First-principles data

a (010)-oriented AgAu4Pt surface in Cmc21 (14.8 Å thick film) was studied in PBEsol (remark: doubtful: this method may have relaxed the cell to another structure than the given one), where its density of states within about 0.2 eV of the Fermi energy equals 0.374 states/eV per atom.
a (11-20)-oriented Ti5Mg surface in P-6m2 (8.8 Å thick film) was studied in SG4, where its density of states within about 0.2 eV of the Fermi energy equals 1.274 states/eV per atom.
PdMoHf2 in P4/mmm was studied in PBEsol, where its density of states within about 0.2 eV of the Fermi energy equals 0.650 states/eV per atom, its ⟨vF⟩ equals 4.107 10⁵ m/s, its arithmetic mean of the Voigt and Reuss shear moduli equals 63.85 GPa, its E_VRH equals 170.2 GPa, its elastic constant C11 equals 263.4 GPa and its elastic constant C12 equals 136.8 GPa.
Within HSE06, PdGdSb2 in P4/nmm is found to have a density of states within about 0.2 eV of the Fermi energy of 0.479 states/eV per atom, a spin polarization near EF of -3.37 % and a largest on-site spin moment of 7.126 μ_B.